First-principles data

non-crystalline ZrSiO₄, one Kr atom by r2SCAN+rVV10 (remark: not checked against measurements; a learned potential made the glass; in some cells what the saddle joins is unconfirmed) → median of E_TS − E_gas for permeation over 5 cells (TS: highest point of the easiest path through the glass, gas: free-gas reference state) 3.21 eV, permeation activation energy E_P including zero-point energy (highest point of the easiest path across the glass, gas-phase reference, 5-cell median) 3.23 eV, median E_a for diffusion (highest transition state on the easiest route through the glass vs. the most stable site, n = 5 cells) 3.11 eV, activation energy for diffusion with ZPE correction (peak of the most favourable route through the glass, measured from the lowest-energy site, median across 5 cells) 3.12 eV